Simulation summary

| Compound | Symmetry | System | Functional | Remark | Result |
|---|---|---|---|---|---|
| ordered Sn0.375Si0.125Ge0.5 | Amm2, No. 38 | - | r²SCAN | without LO-TO splitting | top optical phonon 342 cm⁻¹ |
| Pb2O3 | P21/c, No. 14 | pressure: 16 GPa | PBEsol | - | theoretical band gap 0.96 eV |
| ZnTiGa2 | P4/mmm | - | MS-B86bl | - | volume 14.9 Å³ per atom |
| In2Tl2Rb3CsTe4 | Pm, No. 6 | - | PBEsol | - | volume 41.2 Å³ per atom |